Calculated properties

| crystal | space group | method | result |
|---|---|---|---|
| LuY2LaO6 | P3m1, no. 156 | DFT-HSE06 | theoretical energy band gap 5.55 eV |
| La2TaNbS8 | C2 | DFT-HSE06 | theoretical energy band gap 1.29 eV |
| HgBaO2 | P6_3/mmc, no. 194 | DD-RSH-CAM+SOC | theoretical lowest direct bandgap 5.548 eV |
| AgAuGa2Se4 | P2/m | r2SCAN+D3(BJ)+SOC | formation energy per atom -0.38 eV per atom |